Simulation summary

## BiB₂O₄F [P3₂, No. 145]
r²SCAN results
square root of the per-axis mean-square displacement (MSD) of Bi at 298 K: 0.073 angstrom
square root of the per-axis mean-square displacement (MSD) of B at 298 K: 0.072 angstrom
square root of the per-axis mean-square displacement (MSD) of O at 298 K: 0.085 angstrom
square root of the per-axis mean-square displacement (MSD) of F at 298 K: 0.117 angstrom

## TmZn₂ [Imma, No. 74]
r²SCAN results
square root of the per-axis mean-square displacement (MSD) of Tm at 298 K: 0.087 angstrom
square root of the per-axis mean-square displacement (MSD) of Zn at 298 K: 0.093 angstrom

## Ba3In2O5Se [P4/mmm]
r²SCAN results
square root of the per-axis mean-square displacement (MSD) of Ba at 298 K: 0.103 angstrom
square root of the per-axis mean-square displacement (MSD) of In at 298 K: 0.075 angstrom
square root of the per-axis mean-square displacement (MSD) of O at 298 K: 0.135 angstrom
square root of the per-axis mean-square displacement (MSD) of Se at 298 K: 0.120 angstrom

## CaSnIrO6 [P-31c]
r²SCAN results
square root of the per-axis mean-square displacement (MSD) of Ca at 298 K: 0.085 angstrom
square root of the per-axis mean-square displacement (MSD) of Sn at 298 K: 0.073 angstrom
square root of the per-axis mean-square displacement (MSD) of Ir at 298 K: 0.065 angstrom
square root of the per-axis mean-square displacement (MSD) of O at 298 K: 0.087 angstrom

## MgGaCrS4 [Imma]
r²SCAN results
square root of the per-axis mean-square displacement (MSD) of Mg at 298 K: 0.093 angstrom
square root of the per-axis mean-square displacement (MSD) of Ga at 298 K: 0.096 angstrom
square root of the per-axis mean-square displacement (MSD) of Cr at 298 K: 0.078 angstrom
square root of the per-axis mean-square displacement (MSD) of S at 298 K: 0.085 angstrom

## Eu(SeO₃)Cl [Pnma, No. 62]
r²SCAN results
square root of the per-axis mean-square displacement (MSD) of Eu at 298 K: 0.111 angstrom
square root of the per-axis mean-square displacement (MSD) of Se at 298 K: 0.120 angstrom
square root of the per-axis mean-square displacement (MSD) of Cl at 298 K: 0.181 angstrom
square root of the per-axis mean-square displacement (MSD) of O at 298 K: 0.148 angstrom

## Zn₂Sn₃O₈ [C2/m, No. 12]
r²SCAN results
square root of the per-axis mean-square displacement (MSD) of Zn at 298 K: 0.080 angstrom
square root of the per-axis mean-square displacement (MSD) of Sn at 298 K: 0.067 angstrom
square root of the per-axis mean-square displacement (MSD) of O at 298 K: 0.078 angstrom

## FeB-type titanium monosilicide
r²SCAN results
square root of the per-axis mean-square displacement (MSD) of Ti at 298 K: 0.061 angstrom
square root of the per-axis mean-square displacement (MSD) of Si at 298 K: 0.062 angstrom